DFT results

Compound; System; Functional; Remark; Solution energy (taking up rutile SnO2 and giving off monoclinic ZrO2) [eV per Sn]
a free-standing (001) film of 6 cation layers cut from polar orthorhombic (Pca21) ZrO2; polar axis c, 1×2 cell, with 2 × (OH⁻ added on the positive face and H⁺ added on the negative face), doped with 1 Sn for Zr per 53 Å² cell, dopants in the middle layers; one-shot HSE06 on r2SCAN+rVV10 orbitals and geometries; not checked against measurements; 0.463